compound; space group; theory; mean atomic volume [Å^3/atom]
La5Ge2Se2; No. 64; r2SCAN+rVV10; 27.9